First-principles data

[optB88-vdW//r2SCAN+rVV10] bare Mo(110) surface, reaction C6H17N2Si* + H2 → SiMe2(NMe2)2 + H* at a full inhibitor layer of bis(dimethylamino)dimethylsilane (bound by SiMe2(NMe2)2 → SiC6H17N2* + ½ H2; 2.0 per nm²), lateral cell area: 1.54 nm² (remark: r2SCAN+rVV10 missed its lab check on layers' densities and losses): adsorbed-product state energy with respect to the isolated reactants = -0.40 eV, reaction energy between isolated reactants and isolated products = 0.39 eV, desorption energy of the gaseous by-product = 0.79 eV
[optB88-vdW//rev-vdW-DF2] reaction cyclo[C(C(C)2)CHCHC(CH2)CHCH]* → cyclo[C(CC)CHCHC(CH2)CHCH]* + C* on Ru(0001) (remark: not checked against measurements): reaction energy relative to isolated adsorbed species, without coadsorbate interactions = 0.02 eV
[rev-vdW-DF2//r2SCAN+rVV10] non-crystalline SiO2 with 4.1 surface OH per nm², reaction O-H* + (O)2Hf(C5H5)(NMe2)* → (O)3Hf(C5H5)* + HNMe2 (later ligand exchange; following O-H* + HfCp(NMe2)3 → O-Hf(C5H5)(NMe2)2* + HNMe2 and then O-H* + O-Hf(C5H5)(NMe2)2* → (O)2Hf(C5H5)(NMe2)* + HNMe2; the grafted Hf is bonded to two O of the surface), 1.45 nm² slab cell (remark: not checked against measurements; may be largely strain; one patch of a glass that a learned potential made): reaction energy to the separated products = 0.30 eV, ΔE(ads. products), pre-desorption reaction energy = -0.88 eV, desorption energy of the gaseous product = 1.18 eV
[r2SCAN+rVV10//rev-vdW-DF2] reaction MoH(Cp)* → MoH* + (Cp)* on Si-terminated Mo3Si(110) (remark: this method puts whole depositions too far uphill): reaction energy relative to isolated adsorbed species, without coadsorbate interactions = 2.10 eV
[RPBE//rev-vdW-DF2] reaction Rh(acac)3* + H* → Rh(acac)2* + Hacac* on Rh(211), Hacac: acetylacetone (enol), acac: acetylacetonate (remark: this method puts whole depositions too far uphill): reaction energy relative to isolated adsorbed species, without coadsorbate interactions = -1.00 eV
[optB88-vdW//rev-vdW-DF2] *C2H4 → *CH2CH + *H on t-WSi2(112) (tetragonal phase, Si-terminated) (remark: not checked against measurements): reaction energy relative to isolated adsorbed species, without coadsorbate interactions = 0.10 eV
[r2SCAN+rVV10//rev-vdW-DF2] OC(O)CFO* → OC(O)CO* + F* on Cu(111) (remark: not checked against measurements): reaction energy relative to isolated adsorbed species, without coadsorbate interactions = 0.22 eV
[rev-vdW-DF2//r2SCAN+rVV10] amorphous Si3N4 with surface densities of 4.3 NH2 and 4.3 NH per nm², reaction MoOF4 → MoOF3* + F*, lateral cell area: 1.16 nm² (remark: not checked against measurements; its edge-sharing tetrahedra may be unusually reactive; one patch of a glass that a learned potential made; other bonds change too; the slab has a lower form): adsorbed-product state energy with respect to the isolated reactants = -1.85 eV
[RPBE//rev-vdW-DF2] CF2* → CF* + F* on Co(0001) (remark: not checked against measurements): reaction energy relative to isolated adsorbed species, without coadsorbate interactions = -1.12 eV
[ωB97M-V//r2SCAN+rVV10] non-crystalline Al2O3 with 7.2 surface OH groups per square nanometer, reaction [C2H5O]* + Mo(cht)(CO)3 → [C2H5O]Mo(cht)(CO)2* + CO (Mo(cht)(CO)3 = tricarbonyl(cycloheptatriene)molybdenum) at a full inhibitor layer of ethanol (bound by EtOH + OH* → C2H5O* + H2O; 5.4 per nm²), lateral cell area: 1.11 nm² (remark: not checked against measurements; one patch of a glass that a learned potential made; the slab has a lower form): adsorbed-product state energy with respect to the isolated reactants = 0.73 eV
[RPBE//rev-vdW-DF2] IrAl(110), Al/Ir-terminated: cyclo[C(CHCH2)CHCHCHCH]* → cyclo[C(CCH2)CHCHCHCH]* + H* (remark: not checked against measurements): reaction energy relative to isolated adsorbed species, without coadsorbate interactions = 0.50 eV
[RPBE//rev-vdW-DF2] WO(OH)* + H* → WO* + H2O* on W(110) (remark: this method puts whole depositions too far uphill): reaction energy relative to isolated adsorbed species, without coadsorbate interactions = 1.95 eV